{"compound": "bare Ru(0001) slab", "system": "C atom (bonded to 3 H and C) of intact adsorbed Si(nPr)(OMe)3, coverage 0.63 per nm²", "method": "PBEsol ΔSCF on r2SCAN+rVV10 geometries", "remark": "not checked against measurements", "core-level C 1s binding-energy shift (relative to C bonded to 3 H and C in gaseous Si(nPr)(OMe)3, after adding the adsorbate-free surface's work function) [eV]": -0.90}
{"compound": "V2AlC", "space_group": "P63/mmc", "system": "Li migration by the interstitial mechanism", "method": "r²SCAN", "remark": "a structure wasn't relaxed in its final electronic state", "magnetic moment of Li (in the lowest state) [μB]": 0, "relaxation volume (in the lowest state) [Å³]": 9.2, "shortest Li-Al distance (in the lowest state) [Å]": 2.09, "shortest Li-V distance (in the lowest state) [Å]": 2.69}
{"compound": "(Ca, W)-codoped t-HfO2 (P42/nmc) with dopants on 6.25% and 6.25% of cation sites, respectively", "system": "stress-free, one quasi-random Hf28Ca2W2O64 cell", "method": "HSE06 on r2SCAN+rVV10 geometries", "remark": "the same calculation in r2SCAN+rVV10 missed its lab check; the tetragonal cell is distorted, and is tetragonal only on average", "energy relative to the polar Pca21 phase [meV per formula unit]": 10.7}
{"compound": "O vacancy with added NH near the interface of amorphous SiO2 on amorphous InGaZnO4", "system": "0.3 Å into the amorphous SiO2 from interface 1", "method": "HSE", "remark": "one site in one model; a nearby site is lower; a lower state of another sort isn't counted; the passivant doesn't stay bonded at the defect; includes a wider rearrangement of the stack; not checked against measurements", "binding energy (positive if bound) relative to a free NH radical (charge +2 before and after) [eV]": 4.03, "binding energy (positive if bound) relative to a free NH radical (Fermi level at mid-gap of amorphous InGaZnO4) [eV]": 4.03}
{"compound": "rock-salt MgO:Ga,Li with 1 Ga_Mg and 1 Li_Mg in 16 formula units", "system": "lowest arrangement found, stress-free, space group I4/mmm, pseudocubic axes a ≤ b ≤ c, single domain at 0 K and fixed strain", "method": "LDA", "remark": "the same calculation in r2SCAN+rVV10 missed its lab check; r2SCAN+rVV10 misses the rise in permittivity seen in real (Be,Mg)O films", "mean static permittivity": 10.3, "static permittivity along a": 10.4, "static permittivity along b": 10.4, "static permittivity along c": 10.2}
{"compound": "bare Cu(111) slab", "system": "surface Cu atom (bonded to 9 Cu, and to C of the adsorbate; 0.1 Å above the adsorbate-free surface's top heavy atom; one of 2 alike) beside intact adsorbed C2H2, coverage 1.14 per nm²", "method": "r2SCAN+rVV10", "shortest bond length Cu-Cu [Å]": 2.52, "longest bond length Cu-Cu [Å]": 2.56, "bond length Cu-C (to the adsorbate) [Å]": 2.02}
{"compound": "Rh", "space_group": "Fm-3m", "system": "cleavage fracture on a (111) plane decorated with Zr_Rh substitutional defects, 4.0 Zr per nm² or 1 per 4 primitive cells of the plane, neutral cell, cut between atomic planes 2.19 Å apart", "method": "PBEsol on rescaled r2SCAN geometries", "remark": "not checked against measurements; may be of another magnetic state", "change in the rigid work of separation per Zr atom (from the pure crystal's) [eV]": -0.08, "peak traction (in rigid separation, estimated at r2SCAN's peak opening) [GPa]": 35.2, "relative change in the peak traction (from the pure crystal's, estimated at r2SCAN's peak opening) [%]": -7.1}
{"compound": "fluorine transfer to the surface (WOF4* → WOF3* + F*) on tetragonal WSi2(112) with Si termination and an initial F adatom density of 14.5 nm⁻²", "system": "1.24 nm² cell", "method": "r2SCAN+rVV10//rev-vdW-DF2", "remark": "the same calculation in rev-vdW-DF2 missed its lab check on clean surfaces' barriers; the layer has a lower arrangement that the search missed; the surface itself rearranges; the layer rearranges into a higher form than its reference, and a lower one may exist; may include a further rebuilding of the surface", "energy of the transition state relative to the gas-phase reactant [eV]": 1.33}
{"compound": "rhombohedral perovskite AlLaO3", "system": "nearest-neighbor H_i–Mg_Al pair, charge 0, C1 symmetry, local vibrational mode: the 2nd highest of 4, a bend or wag of H across its bond to O", "method": "RPBE at r2SCAN's lattice", "remark": "may depend on the cell's size and k-points", "harmonic wavenumber [cm-1]": 1254}
{"compound": "MoF5 adsorbed on Si-terminated Mo3Si(110) precovered with 5.2 I per nm²", "system": "1.35 nm² cell", "method": "RPBE//rev-vdW-DF2", "remark": "the same calculation in rev-vdW-DF2 missed its lab check on clean surfaces; an adsorbed state may be short-lived", "change in adsorption energy from the clean surface (positive if weaker) [eV]": 1.33}
{"compound": "reconstructed bare monoclinic HfO2(001) with O then replaced by 2 Cl at 5.7 per nm²", "system": "recoil ejection of HfCl2 from the surface, kick along the outward normal to the group HfCl2 as a whole, which has 1 Hf-O and 2 Hf-Cl bonds to the surface and whose Hf lies 1.98 Å below the highest atom, 1.06 nm² cell at 0 K, one trajectory after a recoil of 3.963 eV, the departing fragment being the kicked atoms with any ligands that hung on them, less any that have broken away", "method": "r2SCAN molecular dynamics", "remark": "may be off, as the trajectory didn't conserve energy well", "greatest force pulling the departing fragment back [eV/Å]": 4.20, "rise of the departing fragment at the greatest force [Å]": 0.72}
{"compound": "gaseous VH2", "system": "name: vanadium dihydride", "method": "binary-encounter-Bethe (BEB) theory on Hartree-Fock orbitals with an ωB97M-V threshold", "remark": "not checked against measurements; its ionization threshold is unsure", "electron-impact ionization rate coefficient (Maxwellian electrons, kT = 2 eV) [m³/s]": 3.5e-16, "electron-impact ionization rate coefficient (Maxwellian electrons, kT = 3 eV) [m³/s]": 2.3e-15, "electron-impact ionization rate coefficient (Maxwellian electrons, kT = 5 eV) [m³/s]": 1.2e-14, "electron-impact ionization rate coefficient (Maxwellian electrons, kT = 10 eV) [m³/s]": 5e-14}
{"compound": "Au atom inserted into amorphous Ni60Nb40", "system": "relaxed from the largest voids, mean over sites", "method": "RPBE on r2SCAN geometries", "remark": "the same calculation in r2SCAN missed its lab check; a learned potential made the glass; single hops understate the barrier to diffusion", "barrier of the easiest single hop [eV]": 1.04}
{"compound": "Dy2O3", "space_group": "Ia-3", "system": "Cu on Dy's site, on the 8a site with 6 O neighbours at a mean 2.28 Å", "method": "DD-RSH-CAM", "remark": "less sure for a partly filled d or f shell; the carriers may be the host's own; a charge may not be stable; the host's gap may be too wide; this method missed its lab check", "transition level above valence band (+2/+1) [eV]": 1.37, "transition level below conduction band (+2/+1) [eV]": 5.35}
{"compound": "bare AlN(10-10)", "system": "surface Al atom (bonded to H and 3 N; 0.1 Å above the adsorbate-free surface's top heavy atom; one of 2 alike) beside reacted trisilylamine (split into H7NSi3 (on N) and 2 × H (on Al)), coverage 1.08 per nm²", "method": "HSE06 ΔSCF on r2SCAN+rVV10 geometries", "remark": "its lab check passed, but had no case like this; other products may be lower", "core-level Al 2p3/2 binding-energy shift (relative to the substrate's own line) [eV]": 0.39}
{"compound": "Cl adsorbed on clean In0.5Ga0.5As(110), coverage 11.0 nm⁻²", "system": "1.46 nm² cell", "method": "r2SCAN+rVV10", "remark": "a rebuilt layer, which a real surface needn't reach; the alloy is an ordered stand-in", "mean Bader charge before the modification (lifted surface In bonded to 5 Cl of the added atoms) [e]": 0.74, "mean Bader charge after the modification (lifted surface In bonded to 5 Cl of the added atoms) [e]": 1.70}